DFT (r2SCAN) run on Sr2MgZn [Fm-3m], (110) surface, 5.6 Å film (remark: doubtful) finished: density of states within about 0.2 eV of the Fermi level = 0.701 states/eV per atom
HSE12s run on LaFe2Si, (11-20)-cut slab, slab thickness of about 8 Å, indexed in the ordered cell, Fe atoms nearest the surface replaced with Mn finished: density of states within about 0.2 eV of the Fermi level = 0.455 states/eV per atom, spin polarisation near the Fermi level = -29.64 %, largest spin moment on one atom = 4.083 μB